First-principles data

Task: estimate the r²SCAN+rVV10 result for Ag₂BiSe₄Y in Cmm2, No. 35.
Answer: net magnetic moment μ 0.00 μ_B/atom

Q: What does DFT-r2SCAN give for BaSn₆ in Cmcm, No. 63?
A: The net magnetic moment μ is 0.00 μ_B/atom.

Q: What does DFT-PBE give for HfNbV₄ in F4̄3m, No. 216?
A: The net magnetic moment μ is 0.00 μ_B/atom.

Task: estimate the r²SCANh result for BaBeGe₂S₆ in P1, No. 1.
Answer: net magnetic moment μ 0.00 μ_B/atom